With DFT (r2SCAN), we obtain for NiPtSc₂ (P4/mmm) a CIE L* of 70, an a* (CIELAB colour) of 6, a CIELAB b* of 12 and a chroma C* of 13.